Computed values

crystal, space group, case, method, remark, result
SnZn2As3, Cc, "(010) slab, 12.2 Å film", HISS, -, density of states within about 0.2 eV of the Fermi level 0.312 states/eV per atom
Zn4Pt5Fe, P4/mmm, "(110) slab, 4.0 Å film", PBEsol+SOC, -, work function 4.96 eV
AlCu5Co2, R-3m, "Ni atom occupying a Co lattice site, 25% Ni", DFT-PBEsol, -, density of states within about 0.4 eV of the Fermi level 0.667 states/eV per atom; spin polarisation near the Fermi level -38.40 %; net spin moment of the cell 4.721 μB; largest spin moment on one atom 1.581 μB
AlNb4C2As, P-6m2, "(11-20) slab, 4.8 Å film", DFT-r2SCAN, -, surface energy 2.37 J/m2
B5P2AsSb2, R3m, "Sn atom occupying a Sb lattice site (site 2 of 2), 1 in 6", B1WC, doubtful, calculated widest gap near the Fermi level 0.397 eV; net spin moment of the cell 0.000 μB; largest spin moment on one atom 0.000 μB
Ni2Pt3Co3, Immm, -, DFT-PBEsol, -, bulk modulus 246 GPa
In6N3PAs2, Cm, "neutral vacancy on the In sublattice (site 6 of 6), 36-atom cell", DFT-r2SCAN, -, mean outward shift of the defect site's first shell of neighbours -0.101 Å; largest shift of a host atom 0.856 Å
B5N4As, Imm2, "Zn substituting for B (next to 3 N), 10% Zn", DFT-PBEsol, -, density of states within about 0.4 eV of the Fermi level 0.023 states/eV per atom
InV4C2Sb, P-6m2, "(11-20) slab, 4.6 Å film", r2SCAN+SOC, -, work function 4.26 eV
Zr2PtS6, P-3m1, "neutral Zr-on-Pt antisite, 36-atom cell", rVV10, -, calculated widest gap near the Fermi level 0.491 eV; calculated gap between filled and empty levels 0.491 eV
InPt3, C2/m, -, BLYP, -, density of states within about 0.4 eV of the Fermi level 0.603 states/eV per atom
SrRu2Ga5, C2/m, -, r2SCAN+D3(BJ)-ATM, -, density of states within about 0.4 eV of the Fermi level 0.497 states/eV per atom